Calculated properties

crystal & symmetry & case & functional & remark & result & measured \\
\hline
orthorhombic Gd$_{3}$FeO$_{6}$ & #36 & - & r2SCAN, with HSE06's ε∞ & - & highest optical phonon frequency for q → 0 including the nonanalytic term 670 1/cm & - \\
trigonal Lu$_{3}$SeS$_{2}$ & #164 & - & r2SCAN+rVV10 & - & elongation of the equilibrium crystal habit 1.01; flatness of the Wulff construction 1; area fraction of the dominant facet family in the Wulff shape 93 %; surface energy weighted by Wulff facet area fractions 0.784 J/m²; formation energy ΔE$_{f}$ for a 5 nm crystallite -1.873 eV atom⁻¹ & - \\
tetragonal scheelite BiVO$_{4}$ & - & start: r²SCAN & GW (G0W0 from r2SCAN) & - & calculated E$_{gap}$ 3.50 eV & - \\
monoclinic Mg$_{2}$TeO$_{5}$ & #15 & - & derived from HSE06, and from the study of self-trapping (r2SCAN, with the carrier's self-interaction removed), with any spin-orbit correction & - & calculated conduction band minimum relative to the small hole polaron level, with any spin-orbit correction to E$_{g}$ 2.32 eV & - \\
triclinic HfTa$_{7}$Nb$_{8}$C$_{16}$ & #2 & (031)-oriented surface & r2SCAN meta-GGA & - & surface energy σ 1.66 J/m² & - \\
hexagonal CePt$_{4}$B & #191 & - & r2SCAN meta-GGA & the magnetic order is undecided & maximum on-site magnetic moment 0.91 μ_B; magnetisation μ$_{0M}$ 0.11 T; spin polarization ratio at the Fermi energy (absolute value) 61 % & - \\
tetragonal Sc$_{3}$MgIn$_{4}$ & #139 & - & r2SCAN meta-GGA & - & ρ 5.80 g/cm³; E$_{compound}$ − E$_{competing}$ phases 23 meV/atom; E$_{coh}$ 3.40 eV atom⁻¹; DOS at E$_{F}$ 0.47 per eV per atom & - \\
triclinic Y$_{6}$Bi$_{17}$WO$_{36}$ & #1 & - & r2SCAN meta-GGA & the magnetic order is undecided & maximum on-site magnetic moment 0.10 μ_B; magnetisation μ$_{0M}$ 0.01 T & - \\
hexagonal CuSb & #194 & - & r2SCAN meta-GGA & - & ρ 7.99 g/cm³; E$_{compound}$ − E$_{competing}$ phases 40 meV/atom; E$_{coh}$ 3.18 eV atom⁻¹; DOS at E$_{F}$ 0.44 per eV per atom & - \\
rhombohedral CsIO$_{3}$ & #160 & interstitial H (H$_{\mathrm{i}}$) & the study of a defect in DD-RSH-CAM (with r2SCAN's lattice and size correction) & - & E$_{A}$ − E$_{VBM}$ of the defect (DD-RSH-CAM) 3.76 eV; min(E$_{T}$ − E$_{V}$, E$_{C}$ − E$_{T}$) for the deepest defect level in DD-RSH-CAM 2.55 eV; E$_{C}$ − E$_{D}$ of interstitial hydrogen (DD-RSH-CAM) 2.55 eV; H⁺ interstitial formation energy for E$_{F}$ at the top of the valence band (DD-RSH-CAM, chemical potential set by H$_{2}$ gas) -2.68 eV & - \\
Y4TiSi2O9F6 & Cmcm & - & r2SCAN+rVV10 & - & net magnetization 0.00 μ_B/atom & - \\
CaLu2ZrN4 & Fmm2 & - & r2SCAN meta-GGA & - & volume per atom 13.3 Å³/atom & - \\
orthorhombic CsDyHgTe$_{3}$ & #63 & - & r2SCAN+rVV10 & - & ρ 6.67 g/cm³; E$_{compound}$ − E$_{competing}$ phases -27 meV/atom & - \\
rhombohedral BaC$_{2}$O$_{2}$N$_{2}$ & #167 & - & the study of doping limits (r2SCAN+rVV10, against HSE06's band edges) & - & n-type doping limit (E$_{CBM}$ − E$_{F}$) 1.36 eV & - \\
triclinic Cs$_{2}$PSe$_{5}$ & #2 & - & r2SCAN+rVV10 & - & ρ 4.15 g/cm³; E$_{compound}$ − E$_{competing}$ phases 1 meV/atom; E$_{coh}$ 3.11 eV atom⁻¹ & - \\
tetragonal In$_{2}$SbSe & #141 & - & r2SCAN meta-GGA & - & bulk elastic modulus 58 GPa & - \\
tetragonal Pr$_{2}$Pd$_{2}$Cd & #127 & - & r2SCAN meta-GGA & - & ρ 8.37 g/cm³; E$_{compound}$ − E$_{competing}$ phases -10 meV/atom; DOS at E$_{F}$ 0.60 per eV per atom & - \\
Al4Ge2O8(OH)F3 & Pc & - & HSE06 hybrid DFT & - & calculated direct gap E$_{g}$^dir 6.29 eV & - \\
Er2(SeO3)3 & P-1 & - & HSE06 hybrid DFT & 4f levels left out & calculated E$_{gap}$ 5.50 eV & - \\
CrB-type ZrAl & Cmcm & - & r2SCAN meta-GGA & - & heat of formation -0.52 eV atom⁻¹ & formation enthalpy = -85 kJ/mol \\
cubic Y$_{3}$Ni$_{6}$Ga$_{2}$ & #229 & - & r2SCAN meta-GGA & - & modulus of rigidity (G) 57 GPa; Young's modulus 146 GPa & - \\
Ta2V3Si & P63/mmc & (20-23) surface & DFT (PBEsol) & - & surface energy σ 2.96 J/m² & - \\
Ho5Tl2Ga & I4/mcm & (001) surface & r2SCAN meta-GGA & - & surface energy σ 1.08 J/m² & - \\
hexagonal ThRh$_{2}$In & #194 & - & r2SCAN meta-GGA & - & ρ 11.29 g/cm³; E$_{compound}$ − E$_{competing}$ phases 51 meV/atom; E$_{coh}$ 5.61 eV atom⁻¹; DOS at E$_{F}$ 0.68 per eV per atom & - \\
Ir3Zn5 & Cmmm & neutral Ir vacancy & r2SCAN meta-GGA & - & net moment change per monovacancy (ΔM$_{vac}$) 0.00 μ_B & - \\
hexagonal TiCoGe & #189 & - & r2SCAN meta-GGA & - & maximum on-site magnetic moment 1.17 μ_B; magnetisation μ$_{0M}$ 0.00 T; spin polarization ratio at the Fermi energy (absolute value) 0.00 %; energy gain of the FM state over the most stable alternative spin configuration -81 meV per magnetic atom & - \\
monoclinic Ti$_{4}$NbC$_{4}$ & #12 & - & r2SCAN meta-GGA & - & heat of formation -0.92 eV atom⁻¹ & - \\
trigonal W(N$_{3}$)$_{6}$ & #147 & (02$\bar{2}$1)-oriented surface & r2SCAN+rVV10 & perhaps lowered by a distortion & surface energy σ 0.13 J/m² & - \\
cubic Hf$_{6}$Cu$_{7}$Zn$_{16}$ & #225 & - & r2SCAN+rVV10 & - & net magnetization 0.00 μ_B/atom & - \\
orthorhombic In$_{3}$AsS$_{2}$ & #51 & - & r2SCANh & - & calculated E$_{gap}$ 1.31 eV & - \\
hexagonal Sr$_{3}$Ga$_{5}$ & #194 & (10$\bar{1}$4)-oriented surface & r2SCAN meta-GGA & - & surface energy σ 0.74 J/m² & - \\
Sc3GaO6 & R-3 & - & r2SCAN meta-GGA & - & modulus of rigidity (G) 86 GPa; Young's modulus 223 GPa & - \\